When trigonal NbMoN2 [P-31m, #162] is calculated with HSE12 (remark: doubtful: it includes the strain energy of another functional's geometry), the ΔE_mix vs. P63/mmc MoN and P63/mmc NbN is -14.54 meV per atom.